Simulation summary

compound  symmetry  system  theory  remark  result
MgPt4Ni4  I4/mmm  -  MACE-MPA-0 (machine-learned potential)  -  volume 13.7 Å³/atom
InGa4Bi  P6/mmm  (11-20) slab, slab thickness = 11.8 Å  vdW-DF3-opt2  doubtful: it includes the strain energy of another functional's geometry  surface energy 0.53 J/m2
SrSnF6  Fm-3m  (001) slab, slab thickness = 4.4 Å  hybrid DFT (HSE06)  -  surface energy 0.31 J/m2
Nb3Al2  P4/mbm  (100) slab, slab thickness = 13.9 Å  DFT (r2SCAN)  -  work function 4.20 eV
Sn4PtS3Se7  Cm  sheet, 1 layer  SCAN+rVV10  -  computed smallest direct gap 1.201 eV
UCuP2  I4/mmm  As substituting for P (4-fold site), 25% As  DFT (PBEsol)  -  lattice constant a 3.780 Å; lattice constant c 18.21 Å; mean distance from the doped site to its 4 nearest neighbours 2.479 Å; change in volume per atom 3.185 %
chalcopyrite ZnSnAs2  -  -  AM05  -  computed gap between filled and empty levels 0.000 eV
Hf4CN3  C2/m  neutral Hf vacancy (site 4 of 4), 48-atom cell  DFT (r2SCAN)  -  density of states within about 0.4 eV of the Fermi level 0.225 states/eV per atom